DFT results

With GGA-PBEsol, we obtain for the (10-10) surface of Mg2MnNi3 [P63/mmc] (4.2 Å film) an E_vac − EF of 3.91 eV.

Calculations on a (11-20) surface slab of LaIrZn (about 11 Å thick, with Ru for the outermost Ir) with N12 yield an E_vac − EF of 2.88 eV.

With MGGAC, we obtain for the (0001) surface of hexagonal Au2Ga2Sb [P63/mmc, No. 194] (6.4 Å film) an E_vac − EF of 4.42 eV.

Calculations on the (001) surface of monoclinic Au2Ag3In2 [C2/m, No. 12] (13.1 Å film) with GGA-PBEsol yield an E_vac − EF of 4.20 eV.

Calculations on the (100) surface of orthorhombic Ti5Si [Cmmm, No. 65] (9.8 Å film) with HISS yield an E_vac − EF of 3.83 eV.

With BLYP, we obtain for the (11-20) surface of rhombohedral BaTiH4 [R-3m, No. 166] (3.4 Å film) an E_vac − EF of 0.68 eV.

Calculations on the (100) surface of tetragonal SmCoSb2 [P4/nmm, No. 129] (4.3 Å film) with vdW-DF2 yield an E_vac − EF of 4.32 eV.

With SG4, we obtain for a (001) surface slab of Au4Ag3In2 (about 8 Å thick (on the ordered crystal's own axes), with Ni for the outermost Ag) an E_vac − EF of 4.26 eV.

With HSE, we obtain for the (010) surface of NiCu4Al2 [Cm] (5.4 Å film) an E_vac − EF of 4.33 eV.

With r²SCAN, we obtain for a (001) film of ScTi3 (about 9 Å thick ({0001} on the underlying hexagonal axes), with La for the outermost Sc) an E_vac − EF of 3.26 eV.

With r²SCAN, we obtain for the (10-10) surface of hexagonal InBiO2 [P63/mmc, No. 194] (14.5 Å film) an E_vac − EF of 4.12 eV.

With DFT-LDA, we obtain for the (110) surface of VRhSb [F-43m] (8.5 Å film) an E_vac − EF of 4.48 eV.

With HSE12, we obtain for a (001) surface slab of CaPd2Sn (about 11 Å thick (on the ordered crystal's own axes), with Cd for the outermost Ca) an E_vac − EF of 4.31 eV.

Calculations on the (110) surface of tetragonal MoCu4 [I4/mmm, No. 139] (7.2 Å film) with SG4 yield an E_vac − EF of 4.35 eV.

With MVS, we obtain for the (11-20) surface of hexagonal HfNb2WN4 [P-6m2, No. 187] (7.4 Å film) an E_vac − EF of 3.99 eV.

With WC, we obtain for the (11-20) surface of trigonal Sr2Ca4La [P3m1, No. 156] (9.7 Å film) an E_vac − EF of 1.38 eV.

Calculations on the (100) surface of tetragonal Pd7SnGe2 [I4/mmm, No. 139] (8.0 Å film) with GGA-PBEsol yield an E_vac − EF of 4.65 eV.

With HISS, we obtain for the (100) surface of tetragonal Ti2RuB2 [P4/mbm, No. 127] (11.6 Å film) an E_vac − EF of 3.77 eV.

Calculations on a free-standing 2D crystal of monoclinic TiMnSe4 [C2/m, No. 12] (1 layer) with vdW-DF2 yield an E_vac − EF of 5.58 eV.

With GGA-PBEsol, we obtain for the (100) surface of orthorhombic Fe3Al2B2 [Cmmm, No. 65] (5.8 Å film) (remark: doubtful: the cells may differ in a second way, such as a distortion that only some of them made, so their differences needn't come from the stated change) an E_vac − EF of 4.35 eV.

Calculations on the (10-10) surface of rhombohedral Li4SrBi2 [R-3m, No. 166] (4.1 Å film) with r²SCAN yield an E_vac − EF of 2.69 eV.

With HSE, we obtain for the (110) surface of quaternary Heusler MnRhCoSn (6.4 Å film) (remark: doubtful) an E_vac − EF of 4.54 eV.

With r²SCAN, we obtain for the (110) surface of Ca5AuZn4 [P4/mmm] (5.1 Å film) an E_vac − EF of 2.83 eV.

Calculations on a (110) film of RuPdGa2 (about 9 Å thick, with In for the outermost Ga) with rev-vdW-DF2 yield an E_vac − EF of 4.56 eV.